DFT results

optB88-vdW predicts that monoclinic PtGe3Se4Te4 [Cm] (remark: doubtful: it includes the strain energy of another functional's geometry) has a formation energy from the elements of -0.12 eV per atom.
rVV10 predicts that monoclinic Sn4Te4SSe3 [Cm] has a DOS near EF (about ±0.4 eV) of 0.544 states/eV per atom.
PBEsol gives cubic NbIr7 [Fm-3m] a volume per atom of 14.3 Å3/atom.
PBE0 predicts that SnGeSi4 [I-4m2] (+1.2% shear strain between [110] and [001]) has a computed energy gap of 1.52 eV.